Computed values

Q: What does DFT-LDA give for rhombohedral Si6C5Ge in R3 (remark: doubtful: it includes the strain energy of another functional's geometry)?
A: The formation energy per atom is 0.0 eV atom⁻¹.

Q: What does PBE+D3 give for tetragonal Mg2SnSiN4 in I-4 (remark: doubtful: it includes the strain energy of another functional's geometry)?
A: The formation energy per atom is -0.8 eV atom⁻¹.

Task: estimate the GGA-PBE result for trigonal LaY2LuO6 in P3m1.
Answer: formation energy per atom -3.5 eV atom⁻¹

Task: estimate the MACE-MPA-0 (machine-learned potential) result for cubic K2YAgBr6 in Fm-3m.
Answer: formation energy per atom -1.7 eV atom⁻¹